Formula & Symmetry & Case & Theory & Remark & Conduction band minimum below the vacuum level [eV] \\
\hline
rhombohedral InNiO$_3$(11$\bar{2}$0) & R3c, no. 161 & 5.2 Å thin film & r2SCAN+rVV10 & - & 6.00 \\
monoclinic Ga$_6$Te$_5$Se & Cm, no. 8 & isolated sheet, layer count 1 & DFT (LDA) & doubtful & 3.92 \\
orthorhombic ordered Sn$_{0.625}$Ge$_{0.375}$O & Pmm2, no. 25 & isolated sheet, 2-layer-thick film & r2SCAN+rVV10 & doubtful & 3.95 \\
Ga3Al2As2Sb3 & I-4m2 & (100) surface, 6.3 Å film & DFT-HSE06 & doubtful: the cells may differ in a second way, such as a distortion that only some of them made, so their differences needn't come from the stated change & 4.61 \\
Fr2NbSeBr5 & I4mm & (100) surface, 7.6 Å film & DFT-HSE06 & - & 4.12 \\
hexagonal NiO$_2$ & P6$_3$mc, no. 186 & isolated sheet, 3-layer-thick film & rev-vdW-DF2 & - & 7.32 \\
SrNiF6 & R-3m & (11-20) surface, 7.1 Å film & HISS & - & 6.80 \\
orthorhombic Al$_2$BAs$_3$(010) & Imm2, no. 44 & 17.1 Å thin film & HSE12 & - & 3.78 \\